When a surface Hf atom (bonded to 3 O and 4 F, and to C of the adsorbate; 2.2 Å below the adsorbate-free surface's top heavy atom) beside intact adsorbed AlEt3 on monoclinic HfO2 (-111) surface after fluorination (18.3 × 10¹⁴ F atoms/cm²) (at a coverage of 0.76/nm²) is calculated with r2SCAN on r2SCAN+rVV10 geometries (remark: the surface is metastable, as it has a lower form; partly dissociated, with a bond stretched by over 18%; a bond of the surface opens; less sure, as electrons probably drifted into a level that the hole pulls down), the atoms-in-molecules (AIM) charge on Hf with the core vacancy present and its charge counted is 2.67 e. When an O atom (neighbours Ga at 1.86 Å (which has 4 O), In at 2.09 Å (5 O), Ga at 2.12 Å (5 O), In at 2.26 Å (6 O)) in amorphous In-Ga-O with In:Ga = 1:2 (non-defective cell, melt-quench realization 4) is calculated with HSE06 ΔSCF on r2SCAN geometries (remark: not checked against measurements; a learned potential made the glass), the O 1s core-level binding energy shift relative to the O average in the defect-free film is -0.16 eV. We ran RPBE on r2SCAN geometries on V substituting for Zr at the cation-centred (111) coherent twin boundary in zirconium(III) nitride [Fm-3m, #225] (remark: not checked against measurements; this method finds another magnetic state) and found that its segregation energy at the site closest to the fault plane (negative = bound) is 0.467 eV and its segregation energy at the lowest-energy site near the fault (negative = bound) is 0.027 eV. We ran PBE0-D3(BJ)/SMD//B3LYP-D4 on the aqueous cleavage of the Si-O bond of Si(CH=CH2)(CH3)2-OSiH3 (a cluster model of a silylated oxide or low-k film) by water (direct reaction in pure water with 3 more waters included explicitly, no intermediate adduct) (remark: this method missed its lab check) and found that its ΔG(separated reactants → reactant complex) at 25 °C is 18.3 kJ mol⁻¹, its free-energy barrier from the separated reactants for forming one Si–O bond and cleaving another Si–O bond with 4 hydrogen transfers at 25 °C is 134.8 kJ mol⁻¹ and its free energy of the product complex with respect to the isolated reactants at 25 °C is 25.4 kJ mol⁻¹. When an ordered monolayer of the alkyne C6H10 (R-C≡CH → RCC* + ½ H2, R = butyl) on bare (111)-oriented aluminum surface (grafting density 3.63 molecules/nm², 1 per simulation cell) is calculated with rev-vdW-DF2 (remark: this kind of calculation missed its lab check; such changes were mostly too negative; a thicker slab binds a little more weakly), the work-function modification Δϕ due to the coating is -1.12 eV. When an O atom (bonded to 1 Hf at 2.04 Å and 2 Zr at 2.15 to 2.16 Å; 3.3 Å from the defect's centre; 3.6 Å into the orthorhombic Hf0.5Zr0.5O2 from the electrode's outer plane that the polarization points towards) at an O vacancy (2.0 Å into the orthorhombic Hf0.5Zr0.5O2 from the electrode's outer plane that the polarization points towards) in a stack of W(001)/orthorhombic Hf0.5Zr0.5O2/W(001) stack is calculated with r²SCAN (remark: one small model of the interface), the ground-state atoms-in-molecules (AIM) charge on O is -1.34 e and the number of screening electrons drawn onto the core-hole atom in states within roughly 1 eV of the Fermi energy is 0.00. We ran r²SCAN on an O atom (neighbours Ga at 1.86 Å (which has 5 O), Zn at 1.96 Å (4 O), Ga at 1.98 Å (5 O), Ga at 2.22 Å (4 O); 2.44 Å from the defect) at interstitial H (charge -1; as H on metal; nearest metals Ga at 1.6 Å, Zn at 2.4 Å, Ga at 2.8 Å, Zn at 2.9 Å and Ga at 3.0 Å) in amorphous In-Ga-Zn-O (In:Ga:Zn = 1:4:1) (remark: such values missed their lab check; a learned potential made the glass; usually not the lowest form at this charge) and found that its C_Q (e²qQ/h) of ¹⁷O is 2.81 MHz and its quadrupole asymmetry parameter η is 0.84. We ran B3LYP-D4/C-PCM on the second transition state in the aqueous oxidation of the Si-Si bond of SiH(OH)-Si on an edge of a ten-atom cage cut from silicon and capped with H, as on a (100) face (a cluster model of silicon) by H2O2 with HF (3 further explicit waters, etchant at 1 mol/L, its parts already together, multistep oxidation; at this point: Si-O forms, Si-Si breaks, O-O breaks and 3 H transfers) and found that its Si(central)–Si(leaving) bond length is 2.483 Å and its magnitude of the imaginary frequency ν‡ is 350 cm⁻¹. We ran r2SCAN on HSE06 geometries on a substitutional Al impurity at the Mg site adjacent to interstitial H (Al_Mg–H_i) in magnesium monoxide (charge +1, spin 1/2, about Cs symmetry, nucleus: O with 1 H at 1.97 Å and 6 Mg at 2.06 to 2.18 Å, 1.97 Å from the atom with the most spin) (remark: this charge is never the stable one) and found that its electric quadrupole interaction constant eQV_zz/h of O-17 is -0.37 MHz and its atomic spin population (Voronoi partitioning) is 0.099 electrons. When one impact of a neutral 50 eV Ar atom on chlorine-terminated silicon (100) in the 2×1 reconstruction (one Cl at each end of every dimer) (incident at 55° from the normal, on a line that passes 0.91 Å from Cl 1.9 Å above the top and 1.65 Å from Si 1.2 Å below the top, slab at 0 K, depths below the host's highest atom, negative above it) is calculated with r2SCAN molecular dynamics (remark: one trajectory, not a mean), the projectile depth at 25.9 fs is -3.34 Å, the projectile depth at 30.2 fs is -2.98 Å, the projectile depth at 37 fs is -2.50 Å, the projectile depth at 70.9 fs is -1.28 Å, the projectile depth at 131.6 fs is 0.52 Å and the projectile depth at 210.2 fs is -1.30 Å. When the band of the symmetric C-H stretch of CH3 bonded to C (one mode per cell) at the reacting site after the step Ge-H* + Hf(NEtMe)4 → Ge-NEtMe* + HfH(NEtMe)3 on Ge(100)-(2×1), with one H on each dimer atom (1.3 nm² cell) is calculated with r2SCAN+rVV10 (remark: not checked against measurements; the product may have lower forms), the infrared intensity I_⊥ (per cell, field perpendicular to the surface plane) is 4.4 km/mol. We ran binary-encounter-Bethe (BEB) theory on G0W0 levels//ωB97X-D3(BJ) on gaseous Ni(CO)2(OH2) (name: aquadicarbonylnickel) (remark: not checked against measurements) and found that its maximum total electron-impact ionization cross section is 13.9 Å² and its electron kinetic energy at the ionisation cross-section peak (E_peak) is 101 eV.